hybrid DFT (HSE06) gives interstitial carbon near the 4H-SiC(1-100)/SiO<sub>2</sub> interface (1.0 Å into the amorphous SiO2 from interface 2, bonded to 1 C + 1 O at charge +2, bonded to 1 C + 1 O + 1 Si at charge -2) (remark: one site in one model; this method missed its lab check) an isotropic C-13 hyperfine coupling of the atom with the most spin (charge state +1) of 452.1 MHz.